Simulation summary

compound; system; method; remark; result
hydroxylated monoclinic HfO2(-111) surface (2.3 terminal OH/nm², 2.3 bridging OH/nm²); "C atom (in C3H8HfN; bonded to 3 H and C) of the adsorbed product of the step O-H* + (O)2Hf(NEtMe)2* → (O)3Hf(NEtMe)* + HNEtMe (earlier: Hf(NEtMe)4 binds at O-H and loses NEtMe as HNEtMe, then the grafted group loses NEtMe as HNEtMe to another O-H), coverage 0.76 per nm²"; r2SCAN ΔSCF on r2SCAN+rVV10 geometries; "not checked against measurements; the product may have lower forms"; "BE(C 1s) − BE(C 1s of C bonded to 3 H and one C in Hf(NEtMe)4 gas) 0.02 eV; initial-state part of the C 1s shift (relative to C bonded to 3 H and C in gaseous Hf(NEtMe)4) 0.88 eV; final-state (screening) part of the C 1s shift (relative to C bonded to 3 H and C in gaseous Hf(NEtMe)4) -0.86 eV"
Ru(0001), with a quarter layer of O in hcp hollows (2×2); "C atom (in C14H17Ru; bonded to 3 C and Ru; one of 2 alike) of the adsorbed product of the step Ru(EtCp)2 → C14H17Ru* + H* (Ru(EtCp)2 dissociates at a C-H bond of an ethyl's CH3), coverage 0.99 per nm²"; PBEsol ΔSCF on r2SCAN+rVV10 geometries; "not checked against measurements; the product may have lower forms; the hole is probably overscreened in this small cell"; core-level C 1s binding-energy shift (relative to C bonded to 3 C and Ru in gaseous Ru(EtCp)2, after adding the adsorbate-free surface's work function) 0.04 eV
(101) surface of α-cristobalite SiO2 bearing 2.4 trimethylsiloxy and 2.4 OH groups per square nanometer; "C atom (in CHF2; bonded to H and 2 F, and to C of the surface) of reacted CF2 (turned into CHF2 (with H from the slab, on C)), coverage 0.61 per nm²"; HSE06 ΔSCF on r2SCAN+rVV10 geometries; "not checked against measurements; one of several forms of this termination; other products may be lower"; EB(C 1s) − EB(C 1s of C bonded to 2 F in gas-phase CF2) -3.51 eV
clean α-Al2O3(0001) slab; "C atom (bonded to 3 H and C; one of 2 alike) of intact adsorbed GaEt3, coverage 0.73 per nm²"; PBEsol ΔSCF on r2SCAN+rVV10 geometries; "not checked against measurements; at best metastable, as a reacted form is lower"; C 1s CLS (zero at C attached to 3 H and C in gas-phase Et3Ga) -0.60 eV
bare Ir(111) slab; "C atom (bonded to H and 2 C, and to Ir of the surface; C-C 1.49 to 1.52 Å, C-surface Ir 2.19 Å) of intact adsorbed RuCp2, coverage 0.98 per nm²"; r2SCAN ΔSCF on r2SCAN+rVV10 geometries; "not checked against measurements; partly dissociated, with a bond stretched by over 18%; at best metastable, as a reacted form is lower"; "C 1s core-electron binding energy shift (ΔCEBE) from C attached to H, 2 C and Ru in an isolated RuCp2 molecule after adding the work function of the surface without adsorbate -0.51 eV; initial-state part of the C 1s shift (relative to C bonded to H, 2 C and Ru in gaseous RuCp2, after adding the adsorbate-free surface's work function) 2.22 eV; final-state (screening) part of the C 1s shift (relative to C bonded to H, 2 C and Ru in gaseous RuCp2, after adding the adsorbate-free surface's work function) -2.73 eV"
Si(100)-(2×1) with two H atoms per dimer, one at each end; "C atom (in C5H3F6O2; bonded to H, O and 2 C) of reacted hexafluoroacetylacetone (enol) (turned into C5H3F6O2 (with H from the slab, on Si)), coverage 0.85 per nm²"; HSE06 ΔSCF on r2SCAN+rVV10 geometries; "not checked against measurements; other products may be lower"; C 1s core-level shift (CLS) with respect to the C atom of the free Hhfac molecule that is bonded to O and 2 C and lies 1.23, 1.43 and 1.54 Å from its heavy neighbours -2.63 eV
bare RuAl(110) surface; "C atom (bonded to O and Mo; one of 3 alike) of intact adsorbed Mo(CO)6, coverage 1.00 per nm²"; r2SCAN ΔSCF on r2SCAN+rVV10 geometries; "not checked against measurements; at best metastable, as a reacted form is lower"; "C 1s core-level shift (work function of the adsorbate-free surface added) with respect to C bound to O and Mo in gaseous molybdenum hexacarbonyl -2.75 eV; initial-state part of the C 1s shift (relative to C bonded to O and Mo in gaseous hexacarbonylmolybdenum, after adding the adsorbate-free surface's work function) -0.25 eV; final-state (screening) part of the C 1s shift (relative to C bonded to O and Mo in gaseous hexacarbonylmolybdenum, after adding the adsorbate-free surface's work function) -2.50 eV"
β-Si3N4 (0001) facet functionalized with NH2 at 6.0/nm² and NH at 6.0/nm²; "C atom (in C5HF6O2, which has no bond to the surface; bonded to H and 2 C) of reacted hexafluoroacetylacetone (enol) (split into C5HF6O2 (with no bond to the surface) and H (on N)), coverage 0.67 per nm²"; HSE06 ΔSCF on r2SCAN+rVV10 geometries; "not checked against measurements; other products may be lower"; C 1s BE shift from C bonded to H and 2 C in Hhfac vapor -3.63 eV